Simulation summary

amorphous InGaZnO4 of low density (4.75 g/cm³), O atom (bonded to 1 In, 1 Ga and 1 Zn at 1.80 to 2.13 Å), defect-free, quenched sample 7; r2SCAN meta-GGA (remark: such values missed their lab check; a learned potential made the glass); ¹⁷O QCC (C_Q) -4.92 MHz; asymmetry parameter η of the electric field gradient tensor 0.84